Computed values

DFT-PBEsol gives hexagonal Ti$_5$Ta (P-62m) an E$_{form}$ of 0.06 eV atom⁻¹.

MACE-MPA-0 (machine-learned potential) gives tetragonal copper aluminate (P-42m) an E$_{form}$ of -2.27 eV atom⁻¹. Measurements on CuAl2O4 (Fd-3m) find a formation enthalpy of -1823 kJ/mol (298 K).

DFT (r2SCAN) predicts that tetragonal Sc$_3$Ru$_2$Pt (P4/mmm) has an E$_{form}$ of -0.90 eV atom⁻¹.

PET-MAD-S 1.6 (machine-learned potential) predicts that tetragonal La$_2$ZnSb$_4$ (P-4m2) has an E$_{form}$ of -0.95 eV atom⁻¹.

optB88-vdW predicts that rhombohedral lead titanate (R-3c) (remark: doubtful: it includes the strain energy of another functional's geometry) has an E$_{form}$ of -2.62 eV atom⁻¹. Experiment gives PbTiO3 (distorted CaTiO3 type, P4mm) a formation enthalpy of -286.5 kcal/mol (298 K).

DFT-PBEsol gives monoclinic Al$_3$S$_4$ (C2/m) an E$_{form}$ of -0.95 eV atom⁻¹.

DFT-PBEsol predicts that Ga2SiSe (Aem2) has an E$_{form}$ of -0.19 eV atom⁻¹.

LAK predicts that tetragonal Cs$_3$FeO$_4$ (I4/mmm) (remark: doubtful: it includes the strain energy of another functional's geometry) has an E$_{form}$ of -1.46 eV atom⁻¹.

DFT (LDA) gives orthorhombic HfTiV$_2$Ge$_2$ (Cmcm) (remark: doubtful: it includes the strain energy of another functional's geometry) an E$_{form}$ of -0.62 eV atom⁻¹.

MACE-MPA-0 (machine-learned potential) predicts that orthorhombic MgHfPt$_4$Ga$_2$ (Amm2) has an E$_{form}$ of -0.83 eV atom⁻¹.

r2SCAN+rVV10 predicts that trigonal MoSnS$_2$Te$_2$ (P-3m1) (remark: doubtful: the cell's symmetry or starting geometry may have kept it from a lower structure) has an E$_{form}$ of -0.24 eV atom⁻¹.

r2SCAN+rVV10 predicts that trigonal HfMo$_2$Se$_2$Te$_4$ (P3m1) has an E$_{form}$ of -0.64 eV atom⁻¹.

DFT-PBEsol predicts that tetragonal Na$_2$MnSnSe$_4$ (I-4) has an E$_{form}$ of -0.63 eV atom⁻¹.

DFT (LDA) gives trigonal ZrSn$_2$PtS$_8$ (P3m1) (remark: doubtful: it includes the strain energy of another functional's geometry) an E$_{form}$ of -0.83 eV atom⁻¹.

DFT (LDA) predicts that tetragonal BaCdSb$_2$ (P4/nmm) (remark: doubtful: it includes the strain energy of another functional's geometry) has an E$_{form}$ of -0.63 eV atom⁻¹.

hybrid DFT (HSE06) gives Mg2LaTaO6 (R-3) an E$_{form}$ of -3.04 eV atom⁻¹.

PET-OMat-S (machine-learned potential) predicts that tetragonal Au$_4$Zn$_5$ (I4/mmm) has an E$_{form}$ of -0.17 eV atom⁻¹.

DFT-PBEsol gives Sc2Rh4Cu2B (I4/mmm) an E$_{form}$ of -0.70 eV atom⁻¹.

hybrid DFT (HSE06) predicts that ZrHf2S (Cmcm) has an E$_{form}$ of -0.82 eV atom⁻¹.

DFT (LDA) predicts that tetragonal Cs$_2$CuCl$_3$Br (I4mm) has an E$_{form}$ of -1.70 eV atom⁻¹.

DFT (r2SCAN) predicts that Rb2KAu3Bi2 (R-3m) has an E$_{form}$ of -0.43 eV atom⁻¹.

AM05 predicts that Mn2V3Pt2Ni3 (P4/mmm) (remark: doubtful: it includes the strain energy of another functional's geometry) has an E$_{form}$ of -0.19 eV atom⁻¹.

DFT-PBEsol gives orthorhombic Cu$_3$AgO$_4$ (Pmmm) an E$_{form}$ of -0.47 eV atom⁻¹.

LAK predicts that CaGe4O4 (I41/amd) (remark: doubtful: it includes the strain energy of another functional's geometry) has an E$_{form}$ of -0.81 eV atom⁻¹.

rMS-RPBEl gives Ag2HgSiS3Te (Cm) (remark: doubtful: it includes the strain energy of another functional's geometry) an E$_{form}$ of -0.19 eV atom⁻¹.

DFT (r2SCAN) gives orthorhombic Li$_7$Cu (Pmmm) an E$_{form}$ of 0.03 eV atom⁻¹.

DFT (r2SCAN) predicts that rhombohedral Mg$_2$CdCo$_4$O$_7$ (R3m) has an E$_{form}$ of -1.61 eV atom⁻¹.

SevenNet-l3i5 (machine-learned potential) gives tetragonal Ba$_2$Cu$_2$BiSbF$_2$ (P4mm) an E$_{form}$ of -1.65 eV atom⁻¹.

revTPSS gives tetragonal Hf$_4$MnFe$_3$ (P4/mmm) (remark: doubtful: it includes the strain energy of another functional's geometry) an E$_{form}$ of -0.30 eV atom⁻¹.

DFT (r2SCAN) predicts that Ba2ScRuO6 (Fm-3m) (remark: not the ground state) has an E$_{form}$ of -2.81 eV atom⁻¹.

DFT-PBEsol gives tetragonal HfTaZr (P4/nmm) an E$_{form}$ of 0.14 eV atom⁻¹.

RPA@r2SCAN gives CsCl-type zinc oxide an E$_{form}$ of -0.99 eV atom⁻¹. When ZnO (P63mc) is measured, the formation enthalpy is -84.4 kcal/mol (298 K).